DFT results

r2SCAN+rVV10 run on (0001) surface of β-Si₃N₄ with NH₂ and NH coverages of 6.0 and 6.0 nm⁻², surface N atom (bonded to 2 Si, and to Hf of the adsorbate; 1.5 Å below the adsorbate-free surface's top heavy atom) beside the adsorbed product of the step Hf-N-H* + Si2Cl6 → Hf-N-Si(SiCl3)Cl2* + HCl (earlier: HfCl4 binds at N-H and loses Cl as HCl, then NH3 replaces the grafted group's Cl with NH2, releasing HCl (three times); SiCl3 = trichlorosilyl), θ = 0.67 nm⁻² (remark: the product may have lower forms) finished: bond length N-Si = 1.69 Å, bond length N-Hf (to the adsorbate) = 2.13 Å